WPt6Ag (P4/mmm) | r²SCAN+SOC | DOS near E_F (about ±0.4 eV): 0.654 states/eV per atom